DFT results

monoclinic Li₂MnO₃ (for T = 600 K) was studied in r2SCAN+U, where its third-order anharmonic force in classically sampled thermal configurations as a percent of the harmonic force equals 22, its percentage contribution of four-phonon processes to the scattering of heat-carrying phonons equals 19 and its percentage of κ_lat carried by phonon coherences equals 18.